Calculated properties

MnFe2Pt2Ni in P4/mmm, (110) surface, 3.8 Å film; vdW-DF2 (remark: not the ground state; doubtful: it includes the strain energy of another functional's geometry); surface energy γ 1.43 J/m2
CuPt-ordered In₀.₅Ga₀.₅Sb(11-20) surface in No. 160, t_film = 8.9 Å; DFT-PBEsol; surface energy γ 0.46 J/m2
Ca5ZnIn4 in P4/mmm, (110) surface, 10.7 Å film; r2SCAN+SOC (remark: doubtful: it includes the strain energy of another functional's geometry); surface energy γ 0.69 J/m2
Cs2GeI4 in I4/mmm, (100) surface, 8.7 Å film; HSEsol (remark: doubtful: it includes the strain energy of another functional's geometry); surface energy γ 0.14 J/m2